Simulation summary

When the initial uptake of bis(tert-butylimido)bis(dimethylamido)molybdenum with no inhibitor on clean TiN(100) vs. a-SiO₂ with 4.1 OH/nm² (precursor pressure of 10 Pa) is calculated with transition-state theory on r2SCAN+rVV10 (no better than guessing on published processes) (remark: this method missed its lab check on sticking probabilities; first steps on ideal surfaces, not a film's selectivity; one patch of a glass that a learned potential made; the slab has a lower form; this approach missed its lab check on selectivity; uptake on SiO2 may be too high; uptake on TiN(100) may be too high), the log10 of the uptake rate on TiN(100) over that on SiO₂ at 150 °C is 0.0, the log10 of the uptake rate on TiN(100) over that on SiO₂ at 250 °C is 0.0 and the log10 of the uptake rate on TiN(100) over that on SiO₂ at 350 °C is 0.0.